Compound & Space group & Theory & Remark & ΔE_mix vs. R-3m Ti2V3Mo2 and R-3m Hf2V3Mo2 [meV per atom] \\
\hline
monoclinic HfTiV3Mo2 & C2/m & r2SCAN+SOC & doubtful: it includes the strain energy of another functional's geometry & 3.238 \\